Simulation summary

## Eu2Y (P63/mmc, no. 194), (0001)-oriented surface
r2SCAN+rVV10 results
E_vac − E_F: 3.08 eV